Simulation summary

At the r2SCAN level, LaTiNO2 [Pmma, No. 51] shows a cell length a of 5.622 Å, a lattice parameter b of 3.854 Å, a c-axis length of 5.683 Å, a D_calc of 6.279 g/cm3, a mean nearest-neighbour (NN) spacing of 2.082 Å and a shortest O nearest-neighbour distance of 1.950 Å.